First-principles data

With r²SCAN, we obtain for a (103)-oriented surface of tetragonal thulium platinum silicide TmPt2Si2 (I4/mmm) (Pt-terminated, with Si beneath) a half the trace of the surface stress tensor (tensile positive) of 1.6 N/m.